{"compound": "dissociative attachment process e + ReOF4 → O⁻ + ReF4 in the gas phase", "method": "PBE0-D3(BJ)//ωB97X-D3(BJ)", "remark": "not checked against measurements", "thermochemical threshold energy at 0 K [eV]": 4.75}
{"compound": "electron-induced dipolar dissociation of gaseous SiHF2I into F⁻ and SiHFI⁺", "method": "r2SCAN-D4//ωB97X-D3(BJ)", "remark": "not checked against measurements", "thermochemical threshold energy at 0 K [eV]": 11.07}
{"compound": "gas-phase ion-pair formation e⁻ + Hf(SiH3)(OMe)3 → Hf(SiH3)(OMe)2⁺ + OCH3⁻ + e⁻", "method": "ωB97M-V//ωB97X-D3(BJ)", "remark": "not checked against measurements", "thermochemical threshold energy at 0 K [eV]": 10.01}
{"compound": "the gas-phase dissociative ionization e⁻ + AsH2(NH2) → AsH2 + NH2⁺ + 2 e⁻", "method": "r2SCAN-D4//ωB97X-D3(BJ)", "remark": "not checked against measurements", "thermochemical threshold energy at 0 K [eV]": 13.59}